Computed values

1. NbZr2C2 (space group Immm, #71): AM05 near-Fermi-level density of states (DOS, window half-width ≈ 0.2 eV) 0.500 states/eV per atom
2. Cu6Ge (space group R-3m): PBEsol near-Fermi-level density of states (DOS, window half-width ≈ 0.2 eV) 0.287 states/eV per atom
3. Hf4Si2CO (space group P-3m1, #164): PBEsol near-Fermi-level density of states (DOS, window half-width ≈ 0.2 eV) 0.340 states/eV per atom, Hill shear modulus 79.10 GPa, Young's modulus (Voigt–Reuss–Hill average) 206.1 GPa, elastic stiffness coefficient c11 246.6 GPa, elastic stiffness coefficient c12 104.7 GPa, elastic stiffness coefficient c13 155.2 GPa
4. SbAl4PAs4 (space group Imm2, #44), pressure: 4 GPa: mBEEF near-Fermi-level density of states (DOS, window half-width ≈ 0.2 eV) 0.238 states/eV per atom
5. CdSnZn2Te4 (space group C2/m, #12): HSE06 near-Fermi-level density of states (DOS, window half-width ≈ 0.2 eV) 0.116 states/eV per atom
6. VRh (space group P4/mmm), at 6 GPa: WC near-Fermi-level density of states (DOS, window half-width ≈ 0.2 eV) 1.070 states/eV per atom, average Fermi velocity 4.462 10⁵ m/s
7. Ti3Pd5 (space group P4/mmm), +2.4% uniaxial strain along [100], other dimensions held: WC near-Fermi-level density of states (DOS, window half-width ≈ 0.2 eV) 0.703 states/eV per atom
8. Zr3O (space group P6322, #182), -1.5% isotropic strain within the (11-20) plane: r2SCAN near-Fermi-level density of states (DOS, window half-width ≈ 0.2 eV) 0.596 states/eV per atom, strain energy per atom 5.705 meV atom⁻¹, average of the two in-plane principal stresses (tension taken as positive) -3.619 GPa
9. SrRhIrGe2 (space group I-4m2), +0.5% biaxial strain in the (110) plane: N12 near-Fermi-level density of states (DOS, window half-width ≈ 0.2 eV) 0.304 states/eV per atom, strain energy per atom 0.499 meV atom⁻¹, average of the two in-plane principal stresses (tension taken as positive) 1.125 GPa
10. TiZrTaSe6 (space group P3m1, #156), +3% (0001) biaxial strain, out-of-plane dimension fixed: LDA near-Fermi-level density of states (DOS, window half-width ≈ 0.2 eV) 0.466 states/eV per atom
11. CoNi4Al5 (space group P3m1, #156), pressure: 2 GPa: r2SCAN+rVV10 near-Fermi-level density of states (DOS, window half-width ≈ 0.2 eV) 0.568 states/eV per atom, spin polarization around the Fermi energy -26.38 %, highest spin magnetic moment among all atomic sites 1.542 Bohr magnetons
12. LiZr4In (space group Cmmm, #65): r2SCAN+SOC near-Fermi-level density of states (DOS, window half-width ≈ 0.2 eV) 0.886 states/eV per atom
13. Sc4Ir2Tl (space group R-3m): r2SCAN near-Fermi-level density of states (DOS, window half-width ≈ 0.2 eV) 0.482 states/eV per atom
14. HgInSb (space group C2/m, #12), in the HgBiSb lattice: WC near-Fermi-level density of states (DOS, window half-width ≈ 0.2 eV) 0.526 states/eV per atom
15. Fe3PtNi4 (space group Pmmm, #47): PBEsol near-Fermi-level density of states (DOS, window half-width ≈ 0.2 eV) 0.875 states/eV per atom, spin polarization around the Fermi energy -57.67 %, highest spin magnetic moment among all atomic sites 2.832 Bohr magnetons
16. MoMnFeZn (space group F-43m, #216), -4.5% isotropic strain within the (001) plane: LDA near-Fermi-level density of states (DOS, window half-width ≈ 0.2 eV) 1.102 states/eV per atom, average Fermi velocity 1.953 10⁵ m/s, spin polarization around the Fermi energy -40.42 %, highest spin magnetic moment among all atomic sites 0.493 Bohr magnetons